Calculated properties

Task: estimate the r2SCAN+rVV10 result for layered hexagonal phase of AlN with a lutetium cation fraction of 16.7%, constrained to stay flat (clamped to the wurtzite phase's (0001) plane at +3% biaxial strain, one quasi-random Al40Lu8N48 cell).
Answer: V per cation 20.84 Å^3, ratio of lattice constants c/a 1.335 and σ_∥ (mean in-plane stress, tensile positive) -10.9 GPa

Q: What does r2SCAN+rVV10 give for P42/nmc-phase Hf0.5Zr0.5O2 whose cation sites are 3.12% Ba and whose O sites are 1.56% vacant, the vacancies compensating the dopant (clamped to the polar phase's (111) plane at -1% biaxial strain, in its own lowest orientation, one quasi-random Zr16Hf15BaO63 cell) (remark: the tetragonal cell is distorted, and is tetragonal only on average)?
A: The V per cation is 33.62 Å^3 and the σ_∥ (mean in-plane stress, tensile positive) is -1.4 GPa.

Task: estimate the r2SCAN+rVV10 result for monoclinic P21/c ZrO2 (clamped to the polar phase's (111) plane at -3% biaxial strain, in its own lowest orientation).
Answer: V per cation 34.14 Å^3 and σ_∥ (mean in-plane stress, tensile positive) -7.6 GPa

Task: estimate the r2SCAN+rVV10 result for germanium-doped zinc blende Zn0.67Mg0.33O, 2.08% of cation sites, with vacancy compensation on 2.08% of cation sites (stress-free, one quasi-random Zn30Mg16GeO48 cell).
Answer: V per cation 23.45 Å^3

Q: What does r2SCAN+rVV10 give for wz-GaN:Zn,Si with 4.17% Zn and 4.17% Si as percentages of all cation sites (stress-free, one quasi-random Ga44Zn2Si2N48 cell)?
A: The V per cation is 22.45 Å^3, the ratio of lattice constants c/a is 1.630 and the mean dimensionless internal parameter, u is 0.3765.

Q: What does r2SCAN+rVV10 give for polar o-HfO2 with 12.5% of the cations replaced by Sc and 3.12% of the O sites left vacant as compensation (stress-free, one quasi-random Hf28Sc4O62 cell, uniform polarization reversal with the polar and spacer layers swapping roles)?
A: The cell volume per cation at the saddle point is 33.08 Å^3 and the theoretical energy gap (at the transition state) is 4.47 eV.

Q: What does r2SCAN+rVV10 give for wurtzite Al0.67Sc0.33N doped with 4.17% B on the cation sites (stress-free, one quasi-random Al30Sc16B2N48 cell, uniform polarization reversal through the layered hexagonal structure)?
A: The cell volume per cation at the saddle point is 21.73 Å^3, the saddle-point c/a ratio is 1.279 and the theoretical energy gap (at the transition state) is 2.06 eV.

Q: What does r2SCAN+rVV10 give for layered hexagonal phase of AlN with an indium cation fraction of 33.3%, constrained to stay flat (stress-free, one quasi-random Al32In16N48 cell)?
A: The V per cation is 22.82 Å^3 and the ratio of lattice constants c/a is 1.311.

Task: estimate the r2SCAN+rVV10 result for polar orthorhombic (Pca21) HfO2 with Sr on 3.12% of the cation sites and compensating vacancies on 1.56% of the O sites ((111) film at -2% biaxial strain, one quasi-random Hf31SrO63 cell, uniform polarization reversal with the polar and spacer layers swapping roles).
Answer: cell volume per cation at the saddle point 33.33 Å^3 and theoretical energy gap (at the transition state) 4.37 eV

Task: estimate the r2SCAN+rVV10 result for polar orthorhombic (Pca21) HfO2 ((101) film at +1% biaxial strain, uniform polarization reversal through the tetragonal structure).
Answer: cell volume per cation at the saddle point 33.28 Å^3 and theoretical energy gap (at the transition state) 5.24 eV

Q: What does r2SCAN+rVV10 give for antipolar o-Hf0.5Zr0.5O2 (Pbca) with 12.5% La cation substitution compensated by 3.12% vacancies on the O sublattice (stress-free, one quasi-random Hf14Zr14La4O62 cell)?
A: The V per cation is 34.66 Å^3.

Task: estimate the r2SCAN+rVV10 result for polar o-ZrO2 with 3.12% of the cations replaced by Ca and 1.56% of the O sites left vacant as compensation (clamped to the polar phase's (001) plane at +1% biaxial strain, in its own lowest orientation, one quasi-random Zr31CaO63 cell).
Answer: V per cation 34.34 Å^3 and σ_∥ (mean in-plane stress, tensile positive) 2.2 GPa